Simulation summary

| Crystal | Space group | System | Theory | Remark | Isotropic ⁸⁹Y hyperfine coupling a [MHz] | Axial ⁸⁹Y hyperfine coupling b (A∥ = a + 2b) [MHz] |
|---|---|---|---|---|---|---|
| cubic Y2O3 | - | N–N complex (NO–NO), charge +2, spin 1, about C2 symmetry, nucleus: Y with 4 O at 2.18 to 2.21 Å and 2 N at 2.36 Å, 2.36 Å from the atom with the most spin | PBEsol on HSE06 geometries | the isotropic part lacks core polarization | 5.87 | -3.46 |
| rutile GeO2 | - | Ge-site Y (YGe), charge +1, spin 1, about C2v symmetry, nucleus: Y with 8 O at 2.04 to 2.85 Å, part of the defect, 2.32 Å from the atom with the most spin | PBEsol on HSE06 geometries | not a gapped ground state in this method; the isotropic part lacks core polarization | 2.75 | -0.02 |
| corundum (Al2O3) | - | Y–vacancy complex (YAl–VO), charge -1, spin 1/2, about C1 symmetry, nucleus: Y with 7 O at 2.12 to 2.99 Å, part of the defect and with the most spin | r2SCAN on HSE06 geometries | hardly checked against measurements for such a metal; the orbital term is left out, and may be large; the isotropic part lacks core polarization | -11.3 | -8.11 |
| HfZrO4 | Pc, monoclinic | Y–H complex (Y_Hf–H_i), polar orthorhombic phase, Hf and Zr in alternate (001) planes, charge +1, spin 1/2, about C1 symmetry, nucleus: Y with 8 O at 2.14 to 3.06 Å and 1 H at 2.74 Å, part of the defect, 2.38 Å from the atom with the most spin | r2SCAN on HSE06 geometries | the isotropic part lacks core polarization | 0.99 | -0.59 |